Simulation summary

[r2SCAN+rVV10] bare TiN(100), surface Ti atom (bonded to 5 N, and to N of the adsorbate; 0.1 Å below the adsorbate-free surface's top heavy atom) beside intact adsorbed Zr(NMe2)4, coverage 0.86 per nm²: shortest bond length Ti-N = 2.07 Å, longest bond length Ti-N = 2.19 Å, bond length Ti-N (to the adsorbate) = 2.35 Å